DFT-r2SCAN gives an O atom (bonded to 1 In and 3 Zn; 3.48 Å from the defect) at interstitial H (charge -1; as a hydroxyl; nearest metals Zn at 2.5 Å, Zn at 2.6 Å, Zn at 2.7 Å, In at 2.8 Å and Zn at 3.0 Å) in a-In-Zn-O (cation ratio In:Zn = 1:1) (remark: such values missed their lab check; a learned potential made the glass; it may ionize in a larger cell; metals trap two of the electrons, and in HSE06 such forms are almost never as stable as charge +1; includes a lasting rearrangement of the glass) a nuclear quadrupole coupling constant C_Q of ¹⁷O of -2.07 MHz and an EFG asymmetry parameter η of 0.44. HISS predicts that interstitial oxygen in amorphous indium gallium zinc oxide (In:Ga:Zn = 3:1:1) (at a site where it rests at charge 0 as a peroxide ion, with O bonded to In at 2.19 Å, In at 2.24 Å, and O bonded to Zn at 2.05 Å, In at 2.21 Å, In at 2.22 Å, Fermi level at the conduction band minimum, against ½O2) (remark: a learned potential made the glass; not checked against measurements, and a related check on crystals missed; a single hole may be bound too weakly; one site in one model) has a defect formation energy E^f[X^q] for q = -1 of 0.15 eV. DFT (LDA) gives a WS$_{2}$-MoS$_{2}$-WS$_{2}$ sandwich structure with AbA-CaC-AbA stacking order (stacking sequence read from the bottom up, capital letters denote anions, lattice-matched by strain) (remark: not checked against measurements) an a-axis lattice constant of 3.127 Å, a Δφ (electrostatic potential in vacuum, above minus below) of 0.0 mV and a vertical electric polarisation P_2D (upwards taken as positive) of 0.000 pC/m. RPBE predicts that interstitial H at the metastable form of the coincidence interface of Si-terminated NiSi2(111) with O-terminated α-quartz SiO2(0001) (one solute atom per 0.88 nm², matched at 7:4 surface cells, rotated by 19.1°, SiO2 strained by 2.4% and 2.4%) (remark: not checked against measurements; an idealized interface, with no sites tried inside the SiO2; the partner has distorted; the clean interface may be only metastable) has a ΔE$_{seg}$ for the preferred segregation site, vs an interstitial site in bulk NiSi$_{2}$ (<0 = bound) of -1.71 eV. DFT-r2SCAN predicts that an interstitial fluorine atom in bixbyite In$_{2}$O$_{3}$ (space group #206) (remark: a lower state may be missing) has a number of unpaired electrons (q = 0) of 1 and a number of unpaired electrons (q = -1) of 0.0. transition-state theory on rev-vdW-DF2//r2SCAN+rVV10 (no better than guessing on published processes) gives the initial uptake of HfCl4 after the inhibitor 1-hexyne (100 Pa; a layer with a one-molecule gap in each cell wherever it stays) on W(110) (clean) vs. a-SiO$_{2}$ (4.1 OH nm⁻²) (under 10 Pa of precursor) (remark: this method missed its lab check on sticking probabilities; first steps on ideal surfaces, not a film's selectivity; one patch of a glass that a learned potential made; the limits are for a further step that takes 1 s or no time; the slab has a lower form; this approach missed its lab check on selectivity; uptake on W(110) is rough) a lower bound on log10(r$_{uptake}$ on W(110) / r$_{uptake}$ on SiO$_{2}$) at 250 °C of -17.4, a lower bound on log10(r$_{uptake}$ on W(110) / r$_{uptake}$ on SiO$_{2}$) at 350 °C of -16.8, an upper limit of log10 of the uptake rate on W(110) over that on SiO$_{2}$ at 250 °C of -15.7 and an upper limit of log10 of the uptake rate on W(110) over that on SiO$_{2}$ at 350 °C of -13.2. DFT-HSE06 predicts that interstitial hydrogen in amorphous indium gallium zinc oxide (In:Ga:Zn = 1:3:6) (number of atoms: 154, sample index: 6) (remark: a learned potential made the glass; not checked against measurements; the RPA puts such levels lower in energy) has a (+1/-1) transition level below the conduction band minimum (most stable site for each charge state, hydride only for charge -1) of -0.61 eV and a +1/-1 transition level depth below the conduction band edge, from the global-minimum site of each charge state of -0.28 eV. r2SCAN ΔSCF on r2SCAN+rVV10 geometries predicts that a Hf atom (in C9H24HfN3; bonded to 3 N, and to 3 O of the surface) of the adsorbed product of the step O-H* + Hf(NEtMe)4 → O-Hf(NEtMe)3* + HNEtMe on hydroxylated monoclinic HfO$_{2}$(001) surface (7.6 bridging OH/nm²) (areal coverage of 0.95 per square nanometer) (remark: its lab check passed, but had no case like this; the product may have lower forms; less sure for a transition metal in a compound) has an E$_{B}$(Hf 4f7/2) − E$_{B}$(substrate Hf 4f7/2) of -0.75 eV, a Hf 4f7/2 BE shift from the substrate line (initial-state part only) of -0.75 eV and a Hf 4f7/2 XPS shift due to final-state effects, measured from the substrate's own peak of 0.00 eV. PBEsol on rescaled r2SCAN geometries predicts that an unsupported (110) film with a thickness of 0.38 nm, made of NiSi$_{2}$ (space group #225) (2 atomic layers thick, [1$\bar{1}$0] transport direction, T = 300 K) (remark: not checked against measurements) has a width-normalised Sharvin conductance G$_{Sh}$/W of 2.45 G₀/nm, a ballistic Landauer conductance per cross-sectional area G/A of 0.497 ×10¹⁵ S/m², a ballistic conductance per unit area normalised by its bulk value of 0.852 and a conductivity relative to bulk at the same constant relaxation time of 0.648. RPBE ΔSCF on r2SCAN+rVV10 geometries predicts that a C atom (bonded to H, N and C, and to Mo of the surface; one of 2 alike) of intact adsorbed imidazole on Mo(110) (clean surface) (areal coverage of 0.89 per square nanometer) (remark: not checked against measurements) has a core-level C 1s binding-energy shift (relative to C bonded to H, C and N in gaseous imidazole, 1.37 and 1.37 Å from its heavy neighbours, after adding the adsorbate-free surface's work function) of -1.61 eV. r2SCAN-D4//ωB97X-D3(BJ) gives the gas-phase dissociative electron attachment e⁻ + i-C3F7 → CF3CCF3 + F⁻ (parent molecule: heptafluoroisopropyl radical) (remark: not checked against measurements) a 0 K thermochemical limit for the reaction of 1.78 eV. RPBE//r2SCAN+rVV10 gives the reaction NMe3 → C3H8N* + H* (by C-H scission; NMe3 = trimethylamine) on bare Ru(0001) slab (supercell area of 1.01 nm²) (remark: r2SCAN+rVV10 missed its lab check on barriers) an energy barrier with respect to the adsorbed state of 0.77 eV and an E$_{TS}$ − E(separated reactants) of 0.73 eV.